Calculated properties

Task: estimate the r2SCAN+SOC result for a substitutional La impurity at the Nb site in L12 NbRu3 in Pm-3m, #221 (1 out of 8) (remark: doubtful).
Answer: substitution energy 2.19 eV

Q: What does TM give for a substitutional Cu impurity at the Au site in PdAuO2 in P6_3/mmc, #194 (1 out of 8) (remark: doubtful: it includes the strain energy of another functional's geometry)?
A: The substitution energy is -0.40 eV.

Q: What does optPBE-vdW give for a substitutional Ba impurity at the Sr site in SrCaGe in P31m, #157 (1 out of 9) (remark: doubtful: it includes the strain energy of another functional's geometry)?
A: The substitution energy is 0.11 eV.

Q: What does HSE06 give for a substitutional As impurity at the Ge site (3-fold site) in La3Co2Ge4 in C2/m, #12 (1 out of 12) (remark: doubtful: it includes the strain energy of another functional's geometry)?
A: The substitution energy is -0.83 eV.

Q: What does r2SCAN give for a substitutional P impurity at the O site (site 7 of 8) in Ca2Ru3O8 in P1, #1 (1 out of 16)?
A: The substitution energy is 3.09 eV.

Task: estimate the PBEsol result for a substitutional Li impurity at the Ni site in Ru2PtNiAl4 in P4/mmm, #123 (1 out of 4).
Answer: substitution energy 0.94 eV

Q: What does HSE06 give for a substitutional Mg impurity at the Cu site in Ca2CuO3 in Immm, #71 (1 out of 5)?
A: The substitution energy is -2.97 eV.

Task: estimate the r2SCAN result for a substitutional Se impurity at the As site in a sheet of AsP3 (1 out of 12).
Answer: substitution energy 0.86 eV

Q: What does MS-B86bl give for a substitutional Lu impurity at the Sc site in La3Sc2Ge3 in P6_3/mcm, #193 (1 out of 8) (remark: doubtful: it includes the strain energy of another functional's geometry)?
A: The substitution energy is 0.05 eV.

Q: What does PET-MAD-S 1.6 (machine-learned potential) give for a substitutional Ca impurity at the La site in LaPd2Sb2 in Cmme, #67 (1 out of 6)?
A: The substitution energy is 0.97 eV.

Task: estimate the r2SCAN result for a substitutional Li impurity at the Cu site in YCuOSe in P4/nmm, #129 (1 out of 8).
Answer: substitution energy -1.95 eV

Task: estimate the MACE-MPA-0 (machine-learned potential) result for a substitutional S impurity at the Se site (site 3 of 7) in Nb2W2Se7Te in P1, #1 (1 out of 14) (remark: doubtful: it includes the strain energy of another functional's geometry).
Answer: substitution energy -0.24 eV